Calculated properties

Cu on the Sn site in rutile O2Sn (net magnetization 2 μB (q = -1), 1 μB (q = -2)) was studied in r2SCAN meta-GGA (remark: one charge would lose its carrier to a band; from an extrapolated curve; such barriers missed their lab check, and real ones can be far lower), where its Marcus capture barrier (electron capture at charge -1) equals 0.42 eV and its Marcus capture barrier (hole capture at charge -2) equals 0.73 eV.
The removal of one surface atom as SiS(g) on initially bare CoSi2(111), ending in a Si-Co-Si trilayer, after adsorbing 3.6 S per nm² (1.10 nm² cell) was studied in r2SCAN+rVV10 (remark: not checked against measurements; a rebuilt layer, which a real surface needn't reach; an upper bound), where its removal energy (at the easiest site found, with any ligands taken from the surface) equals 3.33 eV.